We ran r²SCAN+rVV10 on the band of the S-C stretch of CH3 bonded to S (mixed with the skeletal bend at S bonded to C and three O; one mode per cell) at the reacting site after the step OH* + MeSO3H → O3SMe* + H2O on hydroxylated (1̄11) surface of monoclinic HfO₂ with 2.3 terminal OH/nm² and 2.3 bridging OH/nm² (1.3 nm² surface cell) (remark: the product may have lower forms) and found that its average length of the bonds undergoing the stretching vibration is 1.757 Å, its k∥ (Cartesian, interatomic, along the bond) is 16.6 eV/Å² and its band composition (share of the assigned motion) is 60 %.
When a Si atom (bonded to 2 H and 2 N, and to 2 Cu of the surface) of intact adsorbed SiH2(NMe2)2 on pristine copper (111) substrate (coverage = 1.14/nm2) is calculated with PBEsol ΔSCF on r²SCAN+rVV10 geometries (remark: its lab check passed, but had no case like this), the Si 2p3/2 BE (vs. EF, one-point calibration to experiment) is 100.75 eV.